Within r²SCAN+rVV10 with HSE06 band edges, $\mathrm{Si_{Al}}$ in AlInTe$_{3}$ (Cc) is found to have a luminescence band width at 300 K for capture of a hole by the defect with charge 0 of 0.35 eV. Within r²SCAN+U, the (100) facet of TiCsF$_{4}$ (P4/nmm) (outermost layer F, subsurface TiF, from the bulk band edges) is found to have an ionization energy of 5.16 eV.